Crystal & Space group & System & Functional & Remark & Result \\
\hline
dicalcium cuprate (Ca$_{2}$CuO$_{3}$) & Immm, No. 71 & +1.2% shear, axes [001] and [100] & SevenNet-l3i5 (machine-learned potential) & - & E$_{strained}$ − E$_{unstrained}$ 0.237 meV per atom; shear stress 0.492 GPa \\
gallium(III) arsenide (GaAs) & - & +3% biaxial strain parallel to (001), zero out-of-plane strain & PBE & - & E$_{strained}$ − E$_{unstrained}$ 16.92 meV per atom; ⟨σ$_{∥}$⟩ (tension positive) 3.547 GPa \\
HfWO$_{5}$ & Pmn2$_{1}$, No. 31 & +1% (010) biaxial strain & PBEsol & - & E$_{strained}$ − E$_{unstrained}$ 3.213 meV per atom; ⟨σ$_{∥}$⟩ (tension positive) 3.857 GPa \\
ScInGa2O6 & P-3m1 & -3% biaxial strain in the (10-10) plane, other dimensions held & MACE-MPA-0+D3(BJ) (machine-learned potential) & - & E$_{strained}$ − E$_{unstrained}$ 26.80 meV per atom; ⟨σ$_{∥}$⟩ (tension positive) -13.35 GPa \\
BaSrHf2O6 & P4/mmm & -1.5% biaxial strain in the (001) plane & PET-OMAD-S (machine-learned potential) & - & E$_{strained}$ − E$_{unstrained}$ 7.918 meV per atom; ⟨σ$_{∥}$⟩ (tension positive) -6.231 GPa \\
Na6Sn2S7 & C2/c & -1.5% biaxial strain in the (100) plane & PET-OMAD-S (machine-learned potential) & - & E$_{strained}$ − E$_{unstrained}$ 1.270 meV per atom; ⟨σ$_{∥}$⟩ (tension positive) -0.560 GPa \\
IrCo$_{2}$Pt & I$\bar{4}$m2, No. 119 & -0.5% (100) biaxial strain & SevenNet-0 (machine-learned potential) & - & E$_{strained}$ − E$_{unstrained}$ 0.247 meV per atom; ⟨σ$_{∥}$⟩ (tension positive) -0.599 GPa \\
BiSn & Fm-3m & +2% uniaxial strain along [110], other dimensions held & PET-OMAD-S (machine-learned potential) & - & E$_{strained}$ − E$_{unstrained}$ 2.586 meV per atom; σ$_{uniaxial}$ (tensile > 0) 1.307 GPa \\
Rb$_{4}$GeS$_{4}$ & P$\bar{4}$3m, No. 215 & -4.5% (001) biaxial strain & SevenNet-0 (machine-learned potential) & - & E$_{strained}$ − E$_{unstrained}$ 11.99 meV per atom; ⟨σ$_{∥}$⟩ (tension positive) -1.440 GPa \\
MgHgSe2 & R3m & +1.6% biaxial strain in the (0001) plane & vdW-DF-C09 & - & E$_{strained}$ − E$_{unstrained}$ 3.486 meV per atom; ⟨σ$_{∥}$⟩ (tension positive) 1.248 GPa \\
MgZn$_{2}$Te$_{3}$ & Cm, No. 8 & +2% axial strain in the [100] direction & PBEsol & - & E$_{strained}$ − E$_{unstrained}$ 1.826 meV per atom; σ$_{uniaxial}$ (tensile > 0) 0.991 GPa \\
In$_{2}$PAs & I$\bar{4}$2d, No. 122 & +1% axial strain in the [001] direction & PET-MAD-S 1.6 (machine-learned potential) & - & E$_{strained}$ − E$_{unstrained}$ 0.556 meV per atom; σ$_{uniaxial}$ (tensile > 0) 0.564 GPa \\
MgCdTe$_{2}$ & P$\bar{4}$m2, No. 115 & +1.2% axial strain in the [001] direction & PBE+D3(BJ) & - & E$_{strained}$ − E$_{unstrained}$ 0.360 meV per atom; σ$_{uniaxial}$ (tensile > 0) 0.278 GPa \\
SrZrGaSb & Amm2, No. 38 & -2% axial strain in the [100] direction & SevenNet-0 (machine-learned potential) & doubtful: it relaxed to a cell whose proportions differ from the given one's by over 8% & E$_{strained}$ − E$_{unstrained}$ 1.510 meV per atom; σ$_{uniaxial}$ (tensile > 0) -0.872 GPa \\
Y$_{2}$Re$_{4}$SiGeC$_{2}$ & Amm2, No. 38 & -3.6% (001) biaxial strain & PBEsol & - & E$_{strained}$ − E$_{unstrained}$ 43.80 meV per atom; ⟨σ$_{∥}$⟩ (tension positive) -12.30 GPa \\
h-boron nitride & - & +1.6% axial strain in the [11$\bar{2}$0] direction & GFN1-xTB (tight binding) & - & E$_{strained}$ − E$_{unstrained}$ 5.527 meV per atom; σ$_{uniaxial}$ (tensile > 0) 11.95 GPa \\